Within DFT (r2SCAN), a film, in (110) orientation, of PtRu3GeSi3 (about 11 Å thick, with Pb for the outermost Si) is found to have a WF of 3.9 eV.

Within hybrid DFT (HSE06), the SnAuSbTe3 (0 1 0) surface [P21/m, monoclinic] (4.3 Å film) (remark: doubtful: it includes the strain energy of another functional's geometry) is found to have an E_surf of 0.1 J/m2.

Au2BaGeTe4 [I222, orthorhombic] was studied in DFT (r2SCAN), where its formation enthalpy equals -0.6 eV atom⁻¹.

Neutral interstitial sodium in Y3NaSiS7 [P63, hexagonal] (24-atom cell) was studied in PBEsol+SOC (remark: doubtful: the moment doesn't fit the electron count, so bands are partly filled on this k-mesh), where its total spin moment per cell equals 0.625 Bohr magnetons, its maximum site-projected spin moment equals 0.197 Bohr magnetons and its highest atom-resolved orbital moment mL in absolute value equals 0.005 Bohr magnetons.

Within r2SCAN+SOC, a neutral rhodium antisite on the zinc site in Sc2Rh5ZnB2 (scandium rhodium zinc boride) [P4/mbm, tetragonal] (40-atom cell) is found to have an electronic density of states near the Fermi level (within about 0.4 eV) of 0.446 states/eV per atom.

the SrGeSe3 (0 0 1) surface [C2/m, monoclinic] (4.7 Å film) was studied in DFT (r2SCAN), where its ionization potential (IP) equals 5.7 eV.

Within DFT (PBEsol), a neutral vacant nickel site (13-fold site) in PtNi3Si2 (platinum nickel silicide) [P4mm, tetragonal] (24-atom cell, from the pure elements) is found to have a formation energy E_f of 1.3 eV.

Cd substituting for Sn in CaZnSn [F-43m] (1 in 8) was studied in r2SCAN+SOC, where its electronic density of states near the Fermi level (within about 0.4 eV) equals 0.220 states/eV per atom.